DFT results

1. bilayer of α-In2Se3-type Ga2Te3 (fourfold side up) on α-In2Se3-type Ga2Te3 (fourfold side down) in AbBcA BcAaB stacking, sites lettered from the bottom, anions in capitals: rev-vdW-DF2 (remark: not checked against measurements; rough, as the gap is nearly or fully closed; a layer's own planes slip at some shifts, so it may keep its form only by symmetry) rigid-layer shear (C) mode frequency 14.5 cm⁻¹, wavenumber of the rigid-layer breathing mode 19.1 cm⁻¹
2. parallel bilayer of Bi2Se3 in AbCaB AbCaB stacking, sites lettered from the bottom, anions in capitals: optB86b-vdW (remark: not checked against measurements) rigid-layer shear (C) mode frequency 8.9 cm⁻¹, wavenumber of the rigid-layer breathing mode 19.4 cm⁻¹